## Ag2CuSbTe4 (space group I-42m, tetragonal)
r2SCAN+SOC results
remark: doubtful: it includes the strain energy of another functional's geometry
energy of formation: -0.1 eV/atom